Compound; Space group; Case; Method; Remark; Result
TiPt₆Si₄; P-6m2, hexagonal; -; PET-OMat-S (machine-learned potential); -; "elastic constant C44 42.77 GPa; Poisson's ratio (Hill average) 0.392; longitudinal speed of sound in a polycrystal 4.370 km/s; transverse speed of sound in a polycrystal 1.839 km/s; elastic Debye temperature 249.4 K"
WOBr3; C2/m; +1% uniaxial strain along [100]; r2SCAN+rVV10; -; lowest optical phonon at the zone centre (negative if imaginary) 33.24 cm⁻¹
TiSn₅In₂O₂; I4/mmm, tetragonal; -; LDA; doubtful: it includes the strain energy of another functional's geometry; energy of formation -0.41 eV/atom
ZnN6; C2; +2% uniaxial strain along [100]; DD-RSH-CAM; -; theoretical band gap 6.97 eV
CdBr₃; C2, monoclinic; -; PBEsol; -; volume 35.7 Å³/atom
BAl₃P₂As₂; Pmm2, orthorhombic; -; GW (G₀W₀@r2SCAN); -; theoretical smallest direct gap 1.566 eV
TaSnSSe₃; P3m1, trigonal; -; BEEF-vdW; -; volume 26.0 Å³/atom
NiHgF₆; R-3, rhombohedral; -; PBEsol; -; bulk modulus 30 GPa
WNi₃; Pm-3n, cubic; -; HSE06; -; theoretical band gap 0.00 eV
ordered Sc₀.₂₅Ga₀.₅Al₀.₂₅N; Amm2, orthorhombic; -; PBEsol; -; bulk modulus 175 GPa
ordered Hf₀.₇₅Zr₀.₂₅O₂; C2/m, monoclinic; -; MS0; -; theoretical band gap 4.21 eV
Ge₂MnSe₄; R-3m, rhombohedral; -; rVV10; -; lowest optical phonon at the zone centre (negative if imaginary) 30.71 cm⁻¹
In2AlBN4; I-4; +1% uniaxial strain along [110]; r2SCAN; -; theoretical smallest direct gap 1.817 eV
Rb₃Sc₃Te₄Se₂; C2/m, monoclinic; -; PBEsol; -; "mean electronic relative permittivity 7.787; long-wavelength refractive index (mean over directions) 2.791"
PtPdSn; C2/m, monoclinic; -; optPBE-vdW; -; density of states within about 0.2 eV of the Fermi level 0.490 states/eV per atom
PdAlTe₄; C2/m, monoclinic; -2.4% biaxial strain parallel to (001); OFR2; -; theoretical band gap 0.00 eV
B₃Al₂P₂Sb₃; R3m, rhombohedral; -; PBEsol; -; lowest optical phonon at the zone centre (negative if imaginary) 60.15 cm⁻¹
Rb₂K₃AgO₂Te; Pmm2, orthorhombic; +1% biaxial strain parallel to (100); r2SCAN; without LO-TO splitting; top optical phonon 524 cm-1
epsilon-Au₃In; -; -3% uniaxial strain parallel to [001]; WC+SOC; -; density of states within about 0.2 eV of the Fermi level 0.339 states/eV per atom
NiAu₃Al₈; Pm-3m, cubic; -; r2SCAN+rVV10; doubtful; density of states within about 0.4 eV of the Fermi level 0.293 states/eV per atom
MgCoMn₃O₈; P6₃mc, hexagonal; -; PBEsol; not the ground state; "density 4.811 g/cm³; mean distance to the nearest neighbour 1.882 Å; lattice constant a 5.705 Å; lattice constant c 9.212 Å; mean distance from Mg to its 4 nearest neighbours 2.050 Å; mean distance from Co to its 4 nearest neighbours 1.901 Å"
ordered Hf₀.₅Zr₀.₅GeO₄; I-4m2, tetragonal; -; r2SCAN; -; static permittivity 14.1
ordered Ti₂Ga₀.₅Al₀.₅N; P-6m2, hexagonal; -; r2SCAN; -; phonon-limited resistivity at 300 K 22.6 μΩ cm
ordered Sc₂Si₀.₅Ge₀.₅S; I-4m2, tetragonal; -; PET-OMat-S (machine-learned potential); -; "shear modulus (Hill average) 52.73 GPa; Young's modulus (Hill average) 129.6 GPa; elastic constant C11 188.3 GPa; elastic constant C12 27.94 GPa; elastic constant C13 23.94 GPa; elastic constant C33 189.9 GPa"